Calculated properties

## amorphous indium gallium oxide with an atomic In:Ga ratio of 1:5, Ga atom (neighbours O at 1.79, 1.85, 1.86 and 1.96 Å; nearest metal Ga at 2.90 Å; 1.8 Å from the defect) at an O vacancy (charge +2; the missing O was bonded to 3 Ga; nearest metals Ga at 1.8 Å, Ga at 2.0 Å, Ga at 2.3 Å, Ga at 2.5 Å and Ga at 3.2 Å)
r2SCAN meta-GGA results
remark: such values missed their lab check; a learned potential made the glass; includes a lasting rearrangement of the glass
⁷¹Ga NMR quadrupolar coupling parameter C_Q: -24.5 MHz
ηQ: 0.63

## α-cristobalite SiO2(101) with 4.9 single silanols per nm², band of the umbrella of CH3 bonded to O (3 modes per cell) at the reacting site before the step O-Hf(OMe)3* + H2O → O-Hf(OH)(OMe)2* + MeOH (earlier: Hf(OMe)4 monomer binds at O-H and loses OMe as MeOH), 1.6 nm² cell
DFT (PBEsol) results
remark: not checked against measurements; rough, from few k-points
IR band intensity per simulation cell (sum over both field directions parallel to the surface): 5.0 km/mol

## TaB2 (P6/mmm), Si migration by the vacancy mechanism, on Ta's site, paired with a vacancy of Ta
r2SCAN meta-GGA results
remark: this method missed its lab check; the ideal crystal is unstable in this method; an upper bound
activation energy of diffusion at a fixed vacancy concentration: 3.66 eV

## amorphous indium zinc oxide with an atomic In:Zn ratio of 1:2, In atom (bonded to 5 O at 2.10 to 2.24 Å), sample 4, generated by quenching, no defect introduced
LAK on r2SCAN geometries results
remark: such values missed their lab check, which had only other elements; a learned potential made the glass
QCC C_Q for In-115: -121 MHz

## interstitial O near the interface of amorphous ZrO2 on amorphous Al2O3, 4.9 Å into the amorphous Al2O3 from interface 1, bonded to 2 Al + 1 O at charge +2, bonded to 4 Al at charge -2
HSE06 hybrid DFT results
remark: one site in one model; a metastable level; includes a wider rearrangement of the stack; not converged with the cell's size; this method missed its lab check; includes rebonding
mass-weighted atomic displacement on charge capture or emission, ΔQ (0/-1): 22.0 amu^½ Å

## bixbyite In2O3 (Ia-3), Ga on In's site next to interstitial F, charge 0, spin 1/2, on the In site with 6 O at a mean 2.18 Å, about C1 symmetry, nucleus: In with 6 O at 2.13 to 2.24 Å, 3.47 Å from the atom with the most spin
PBEsol on HSE06 geometries results
NQCC of ¹¹⁵In: -110 MHz
∫(ρ↑ − ρ↓) dV over the atom's Voronoi cell: -0.002 electrons

## Sn_2 on Ru(0001) with 1 ML of H in fcc hollows, unreacted with the surface
r2SCAN+rVV10 results
remark: this method missed its lab check; the heaped form may be barely stable, or a saddle
ΔE(upright or heaped − flat-lying): 2.54 eV

## ZrO2 in the antipolar orthorhombic phase, space group Pbca (No. 61), lattice-matched to the polar phase's (011) plane under -1% biaxial strain, in its own preferred orientation by energy
r2SCAN+rVV10 results
remark: not checked against measurements
smallest pseudocubic lattice constant: 5.036 Å
intermediate pseudocubic lattice parameter: 5.079 Å
longest pseudocubic axis: 5.218 Å

## zinc-blende GaAs (F-43m), Cr on Ga's site, charge 0, spin 3/2, about C3v symmetry, nucleus: As with 4 Ga at 2.45 to 2.46 Å, 6.18 Å from the atom with the most spin, mean of 6 alike
r2SCAN on HSE06 geometries results
remark: rough, as it's sensitive to the k-mesh
eQV_zz/h at the ⁷⁵As nucleus: -9.15 MHz

## single Fe atom adsorbed at an A-type, square-microfaceted step of Hf(0001)
transition-state theory on RPBE with PBEsol's prefactor results
remark: the same calculation in r2SCAN+rVV10 missed its lab check on barriers; the program warned about an electronic state; functionals disagree on its spin; the slab's magnetism may be an artefact
terrace diffusion hop rate per path at 25 °C: 1.2e+10 s⁻¹
terrace diffusion hop rate per path at 100 °C: 4.5e+10 s⁻¹
terrace diffusion hop rate per path at 250 °C: 1.9e+11 s⁻¹

## dissociation of cyclic CH(SiI)CHCHCHCH* into (Cp)* + SiI* on Si-terminated Mo5Si3(110)
harmonic transition-state theory on optB88-vdW//rev-vdW-DF2 results
remark: the same calculation in rev-vdW-DF2 missed its lab check on barriers; a bond is so stretched that an adsorbate may be little more than its pieces; the barrier may be far too high, as the path may not begin at the reactant's lowest pose
decadic logarithm of the forward rate coefficient in s⁻¹ at 200 °C: 7.9
decadic logarithm of the forward rate coefficient in s⁻¹ at 300 °C: 9.0
decadic logarithm of the forward rate coefficient in s⁻¹ at 400 °C: 9.8

## reaction of WH2Cl4 with H2 to form WH3Cl3 and HCl in the gas phase
ωB97X-D3(BJ) results
298 K reaction entropy at 1 bar: 21.6 J/(mol K)
ZPE contribution to the enthalpy of reaction: 10.3 kJ/mol

## aqueous cleavage of the Si-H bond of Si(OSiH3)(SiH3)2-H (a cluster model of silicon's native oxide) by acid hydrolysis with H3O⁺, 3 additional explicit water molecules, 1 M etchant, direct pathway without adduct formation
LC-ωPBE-D3(BJ)/SMD//B3LYP-D4 results
remark: this method missed its lab check; a structure keeps a stray imaginary mode; probably too high, as the hydronium must stay beside the bond
free energy barrier measured from the isolated reactants at 25 °C for forming Si–O and breaking Si–H with 3 H transfers: 128.7 kJ/mol

## an O vacancy with added 2 H near the interface of SiO2 on the polar faces of 4H-SiC, 5.0 Å into the amorphous SiO2 from interface 1, the Si face, (0001), of 4H-SiC against SiO2
r2SCAN meta-GGA results
remark: one site in one model; this method missed its lab check
Si–H bond length in charge state 0: 1.461 Å
ωe of the Si-H stretch, charge state 0: 2339 1/cm
anharmonic ν̃(Si–H) stretch, charge state 0: 2278 1/cm
harmonic Si–deuterium stretch wavenumber, q = 0: 1683 1/cm
anharmonic ν(Si-D), q = 0: 1651 1/cm

## structural model 2 of the Si(001)/SiO2 interface, Si dangling bond (backed by three Si, a centre of the Pb family) near the interface, 1.1 Å into the Si from interface 1, total charge +1, reaction: Si-H → bare Si + H in a nearby bond
HISS results
remark: one path at one site in one model; the same calculation in HSE06 missed its lab check
activation energy of the reverse reaction: 0.85 eV

## otherwise unpassivated AlSb(110) surface, reaction H2(g) + CH3* → H* + CH4(g) (exchange with a surface group; the molecule's H atom bonds to the surface group's C atom, and the rest of the molecule stays on the surface) at a surface Al atom, adjacent Sb-H group, surface supercell of 1.61 nm²
transition-state theory on HSE06-D3(BJ)//r2SCAN+rVV10 results
remark: not checked against measurements
base-10 logarithm of the per-site rate (s⁻¹, per free site) of barrier crossing from the gas at 1 Torr and 400 °C: -5.7
base-10 logarithm of the per-site rate (s⁻¹, per free site) of barrier crossing from the gas at 1 Torr and 550 °C: -4.1
base-10 logarithm of the per-site rate (s⁻¹, per free site) of barrier crossing from the gas at 1 Torr and 700 °C: -3.0